Calculated properties

At the RPBE level, alpha-lead difluoride(010) (Pnma) (slab thickness = 5.8 Å) shows an electron affinity of 1.56 eV.